DFT results

Compound  System  Functional  Remark  q_Bader(Sn) [e]  Total ligand charge by Bader partitioning [e]  Displacement of the Sn atom away from the surface [Å]  Length of the shortest bond between Sn and a surface atom [Å]  Number of remaining Sn–surface bonds
fluorinated rutile SnO2(110), with 9.3 F per nm²  top Sn atom (originally bonded to 5 O and 1 F) carrying 1 NH3, 1.29 nm² cell  r2SCAN+rVV10  a state may be metastable; sensitive to the slab's thickness  2.57  0.23  -0.09  2.05  5